Simulation summary

[r2SCAN on HSE06 geometries] monoclinic ZrO2 [P21/c], La on Zr's site, charge +2, spin 3/2, about C1 symmetry, nucleus: Zr with 7 O at 2.01 to 2.35 Å, 7.51 Å from the atom with the most spin (remark: a lower, rearranged state exists): e²qQ/h (⁹¹Zr) = -42.9 MHz, integrated spin magnetization in the atom's Voronoi volume = -0.013 electrons
[r2SCAN on HSE06 geometries] HfZrO4 (HZO) [Pc], N-for-O substitution next to a N-for-O substitution, polar orthorhombic phase, Hf and Zr in alternate (001) planes, charge +1, spin 1/2, on the O site with 1 Hf and 2 Zr at a mean 2.11 Å and the O site with 1 Hf and 2 Zr at a mean 2.11 Å, about C1 symmetry, nucleus: Zr with 6 O at 2.11 to 2.34 Å and 1 N at 2.19 Å, 3.03 Å from the atom with the most spin: e²qQ/h (⁹¹Zr) = 22.8 MHz, integrated spin magnetization in the atom's Voronoi volume = 0.040 electrons